SevenNet-l3i5 (machine-learned potential) gives NbMoSi3C5 in P3m1, no. 156 a second-order elastic constant C11 of 278.6 GPa, a second-order elastic constant C12 of 102.6 GPa, a second-order elastic constant C13 of 126.9 GPa, a second-order elastic constant C33 of 302.7 GPa and a second-order elastic constant C44 of -29.00 GPa. DFT-HSE06 gives LaY4 in I4/m, no. 87 a bulk modulus B of 35 GPa. MACE-MPA-0 (machine-learned potential) predicts that CaPbCu4O6 in Pmm2 has a volume of 13.7 A^3/atom. DFT-r2SCAN gives Ta8Cd in I4/mmm, no. 139 a ρ_calc of 15.71 g/cm³, an average nearest-neighbor distance of 2.844 Å, a lattice parameter a of 9.786 Å, a cell length c of 3.443 Å and a mean Cd-site bond distance (CN = 14) of 3.094 Å.